1. O12 P4 Rb1 Y1 (C2/c): r2SCAN+rVV10 density 3.48 g/cm³, energy above competing phases 8 meV/atom, cohesive energy 5.68 eV/atom
2. Ag1 Cu1 La2 (Amm2): r²SCAN density 6.90 g/cm³, energy above competing phases 33 meV/atom, cohesive energy 3.84 eV/atom, states at Fermi level 0.84 per eV per atom